Compound	Symmetry	Functional	Remark	Energy of mixing from CsCdBr3 and CsCdI3 in the Pm-3m structure [meV/atom]
CsCdIBr2	P4/mmm	hybrid DFT (HSE06)	doubtful: it includes the strain energy of another functional's geometry	8.568